First-principles data

1. AlGa4NAs4 (R3m): WC calculated band gap 0.00 eV
2. Pb3Ti2SnO9 (Cm), -4.5% uniaxial strain along [001], other dimensions held: HSEsol calculated band gap 3.36 eV
3. Nb-Mo-Pd compound Nb6MoPd (Fmmm): r2SCAN calculated band gap 0.00 eV
4. CaNbVO6 (Cm), +1.5% shear strain between [010] and [100]: WC calculated band gap 2.58 eV